Simulation summary

PtScY2 in Pnma, face: (0 1 0) / r²SCAN / {010} Wulff area fraction: 5 %